TiNiSn(110) deposited on BaMg<sub>2</sub>Sb<sub>2</sub>(0001) by r2SCAN+rVV10 => work of separation (WoS) 1.57 J/m^2, minimum distance across the interface d<sub>min</sub> 2.44 Å, interface dipole 1.02 eV
R-3m PtCoO2(0001) on Pnma SrCaSn(001) by r2SCAN+rVV10 (remark: this method failed a lab check: work of separation) => work of separation (WoS) 4.15 J/m^2